{"compound": "C replacing Si at the Σ5 (310) symmetric tilt boundary about [001] in fluorite-structured NiSi2", "system": "one solute atom per 0.92 nm²", "method": "PBEsol", "remark": "not checked against measurements", "segregation energy from its most stable form, off the lattice sites beside an empty Si site, in bulk NiSi2 (negative if bound) (most stable site) [eV]": -2.24}